First-principles data

Compound	Symmetry	Case	Method	Remark	Result
MnNi2Zn	I4/mmm	-	HSE12s	doubtful: the run may have ended in a false, metastable or unconverged electronic or spin state	electronic density of states near the Fermi level (within about 0.2 eV) 0.355 states/eV per atom; spin polarisation of the electronic states near the Fermi level -37.41 %; max. atomic spin moment m_s 4.125 μ_B
WIr8 (001) surface	I4/mmm	5.8-Å-thick slab	LDA	-	electronic density of states near the Fermi level (within about 0.2 eV) 1.290 states/eV per atom
FeZn (110) surface	P4/mmm	8.9-Å-thick slab	PBEsol	-	electronic density of states near the Fermi level (within about 0.2 eV) 0.492 states/eV per atom; spin polarisation of the electronic states near the Fermi level -26.02 %; max. atomic spin moment m_s 2.469 μ_B
RhAuCu2 (110) surface	P4/mmm	3.9-Å-thick slab	r2SCAN	-	electronic density of states near the Fermi level (within about 0.2 eV) 1.300 states/eV per atom
Ti3W3Al2	R32	-	r2SCAN	-	electronic density of states near the Fermi level (within about 0.2 eV) 1.020 states/eV per atom
FePt3Ni4 (010) surface	Immm	5.6-Å-thick slab	r²SCAN+rVV10	-	electronic density of states near the Fermi level (within about 0.2 eV) 1.028 states/eV per atom; max. atomic spin moment m_s 3.535 μ_B
RuRh	-	(10-11) thin film, approximately 9 Å in thickness, {20-21}-oriented with respect to the parent hexagonal axes	r2SCAN	-	electronic density of states near the Fermi level (within about 0.2 eV) 1.327 states/eV per atom
Cr2GaN	R3m	-	GAM	-	electronic density of states near the Fermi level (within about 0.2 eV) 0.822 states/eV per atom; average Fermi velocity 1.891 10⁵ m/s; spin polarisation of the electronic states near the Fermi level 39.04 %
TiTaMnIr (110) surface	F-43m	4.3-Å-thick slab	rMS-RPBEl	-	electronic density of states near the Fermi level (within about 0.2 eV) 0.820 states/eV per atom
MgPdAuZn	-	(110) thin film, about 13 Å thick, with platinum in place of the outermost gold	PBEsol	-	electronic density of states near the Fermi level (within about 0.2 eV) 0.368 states/eV per atom
Heusler MnRh2Al	-	-	HISS	-	electronic density of states near the Fermi level (within about 0.2 eV) 0.205 states/eV per atom; spin polarisation of the electronic states near the Fermi level -18.21 %; max. atomic spin moment m_s 4.266 μ_B
Sc4FeGa	C2/c	(110) surface, 12.5 Å film	PBEsol	-	electronic density of states near the Fermi level (within about 0.2 eV) 1.139 states/eV per atom
WSiC2 (11-20) surface	R3m	7.7-Å-thick slab	r2SCAN	-	electronic density of states near the Fermi level (within about 0.2 eV) 0.364 states/eV per atom
Ti4IrCo (101) surface	P4/mmm	11.5-Å-thick slab	r²SCAN+rVV10	-	electronic density of states near the Fermi level (within about 0.2 eV) 0.708 states/eV per atom; spin polarisation of the electronic states near the Fermi level 1.05 %; max. atomic spin moment m_s 1.283 μ_B
Sc5SbSe4 (100) surface	Immm	11.0-Å-thick slab	r2SCAN	-	electronic density of states near the Fermi level (within about 0.2 eV) 0.602 states/eV per atom
TiTaCu	P4/nmm	(100) surface, 9.5 Å film	r2SCAN	-	electronic density of states near the Fermi level (within about 0.2 eV) 0.937 states/eV per atom
Mg4Rh2SnGe	P-6m2	(11-20) surface, 11.0 Å film	PBEsol	-	electronic density of states near the Fermi level (within about 0.2 eV) 0.466 states/eV per atom
V2Sn (101) surface	I4/mmm	6.1-Å-thick slab	HSE12	-	electronic density of states near the Fermi level (within about 0.2 eV) 0.373 states/eV per atom
LaScP	I4/mmm	-	TASK	-	electronic density of states near the Fermi level (within about 0.2 eV) 1.024 states/eV per atom
Cr3CN (110) surface	Cmcm	7.9-Å-thick slab	r2SCAN	-	electronic density of states near the Fermi level (within about 0.2 eV) 0.901 states/eV per atom
Ir4Co5	-	(110) thin film, ~11 Å thick ({100} of the parent cubic lattice), outermost Co replaced by Ni	HSE06	-	electronic density of states near the Fermi level (within about 0.2 eV) 0.368 states/eV per atom; spin polarisation of the electronic states near the Fermi level 17.91 %; max. atomic spin moment m_s 2.175 μ_B
ZrNi2Al5 (100) surface	I4/mmm	4.0-Å-thick slab	HSE06	-	electronic density of states near the Fermi level (within about 0.2 eV) 0.586 states/eV per atom
KTl	-	(11-20) film, about 11 Å thick, with Ga for the outermost Tl	PBEsol	-	electronic density of states near the Fermi level (within about 0.2 eV) 0.543 states/eV per atom
YNi2Ge	-	(10-10) thin film, ca. 10 Å thick, in the ordered crystal's own setting, outermost Ni sites occupied by Co	HSE06	-	electronic density of states near the Fermi level (within about 0.2 eV) 0.373 states/eV per atom; spin polarisation of the electronic states near the Fermi level -6.80 %; max. atomic spin moment m_s 1.913 μ_B